Calculated properties

According to vdW-DF-C09, IrW3O8 (#71) (remark: doubtful: it includes the strain energy of another functional's geometry) has an alloy formation enthalpy from the P42/mnm parent compounds IrO2 and WO2 of 24.73 meV per atom. At the TPSS level, Cr8BC3 (#89) shows an electronic density of states near the Fermi level (within about 0.4 eV) of 0.866 states/eV per atom.